## [WO2(HPO4)(H2PO4)(OH)(H2O)]2- in aqueous media, distorted octahedral, singlet, ligand bound by 2 phosphoryl O, protonated at phosphoryl O ×3; ligand, in any protonation state: phosphate
ωB97M-V/SMD//B3LYP-D4 with no outer waters results
intrinsic atomic orbital charge on the most positive H: 0.435 e